DFT results

Crystal, Case, Method, Sc–N distance (bond broken in the reaction) [Å], Mayer bond index of the Sc-N bond that the reaction cleaves, Al–H distance (bond broken in the reaction) [Å], Mayer bond index of the Al-H bond that the reaction cleaves, Sc-H internuclear distance for the bond formed in going from reactants to products [Å], MBO(Sc–H) for the bond formed during the reaction
the reactant complex of the gas-phase ligand exchange Sc(Me-amd)Cp2 + AlH3 → ScHCp2 + AlH2(Me-amd), "singlet; Me-amd: N,N'-dimethylacetamidinate", ωB97X-D3(BJ), 2.21, 0.92, 1.60, 0.94, 3.88, 0.00